When CoFe₂(PO₄)₃ (space group R3̄c) is calculated with r²SCAN+U, the effective mass of electrons in the (001) plane is 24 mₑ and the electron effective mass me* along the c direction is 9.3 mₑ.